[PBEsol] Rb2SiS3 (C2/m), B substituting for Si, 1 in 6: net μ_spin per cell = 1 μ_B, highest spin moment of any atom = 0.238 μ_B
[LDA+SOC] 4H-SnS2, Mo_{Sn} defect, site fraction 1/8 (remark: doubtful: the moment doesn't fit the electron count, so bands are partly filled on this k-mesh): net μ_spin per cell = 0.600 μ_B, highest spin moment of any atom = 0.383 μ_B, highest atom-resolved orbital moment mL in absolute value = 0.020 μ_B